DFT results

Calculations on Ba2LaCo3O7 (P1) with r2SCAN yield a net moment of 0.61 μB/atom.
Calculations on Mo5CoPd3Pt (Pmm2) with PBEsol yield a net moment of 0.01 μB/atom.